With rev-vdW-DF2, we obtain for SiMe3(NHSiMe3) adsorbed on bare TiN(111), ending in Ti (molecularly adsorbed at 0.68 per nm²) (remark: the same calculation in r2SCAN+rVV10 missed its lab check; at best metastable, as a reacted form is lower in r2SCAN+rVV10) an energy of adsorption, negative when adsorption is favorable of -1.03 eV.

Calculations on CH3 adsorbed on Si-terminated CoSi2(111) precovered with 6.3 CH2CHCH2 per nm² (1.12 nm² cell) with rev-vdW-DF2 (remark: this method missed its lab check on clean surfaces; the surface itself rearranges; the search may have missed a lower arrangement of the layer) yield an Ead (negative = bound) of -1.92 eV and a change in E_ads with respect to the pristine surface (positive = less strongly bound) of 0.43 eV.

With r2SCAN+rVV10, we obtain for WCl₅/fluorinated w-ZnO(10-10) (11.9 F nm⁻²) (molecularly adsorbed at 0.75 per nm²) (remark: not checked against measurements; partly dissociated, with a bond stretched by over 18%; the surface is metastable, as it has a lower form; at best metastable, as a reacted form is lower in r2SCAN+rVV10; a bond of the surface opens) an energy of adsorption, negative when adsorption is favorable of -2.27 eV.

With HSE06-D3//r2SCAN+rVV10, we obtain for atomic N adsorbed on α-cristobalite SiO2(101) with 4.9 OCH3 per nm² (coverage 0.61 per nm²) (remark: not checked against measurements; at best metastable, as a reacted form is lower in r2SCAN+rVV10) an energy of adsorption, negative when adsorption is favorable of -0.06 eV and an adsorption energy relative to ½ N₂ of 4.85 eV.

Calculations on acetylacetone (enol) adsorbed on fluorinated α-Al2O3(0001), with 5.1 terminal F and 5.1 bridging F per nm² (molecularly adsorbed at 0.73 per nm²) with HSE06-D3//r2SCAN+rVV10 (remark: not checked against measurements; a bond of the surface opens) yield an energy of adsorption, negative when adsorption is favorable of -1.70 eV.

Calculations on RuCl₂(CO)₃ on the CH₃CH(CH₂)CH₃-modified RuAl(100) slab (aluminum termination, initial CH₃CH(CH₂)CH₃ surface density 1.9 per nm²) (slab area 1.07 × 10⁻¹⁴ cm² per cell) with rev-vdW-DF2 (remark: this method missed its lab check on clean surfaces; it may split as it lands) yield an Ead (negative = bound) of -4.39 eV.

Calculations on the Ru(acac)3 adsorbate on the (10-15) face of Ru bearing an adlayer of 5.9 oxygen atoms per square nanometer (1.69 nm² cell, acac: acetylacetonate) with r2SCAN+rVV10//rev-vdW-DF2 (remark: the same calculation in rev-vdW-DF2 missed its lab check on clean surfaces; the layer rearranges into a higher form than its reference, and a lower one may exist; the search may have missed a lower arrangement of the layer) yield an Ead (negative = bound) of -3.93 eV and a change in E_ads with respect to the pristine surface (positive = less strongly bound) of 2.50 eV.

Calculations on atomic N adsorbed on bare Si(111), with adatoms and rest atoms (2×2) (adsorbate loading of 0.65 per nm²) with r2SCAN+rVV10 (remark: this method missed its lab check) yield an energy of adsorption, negative when adsorption is favorable of -5.18 eV and an adsorption energy relative to ½ N₂ of -0.39 eV.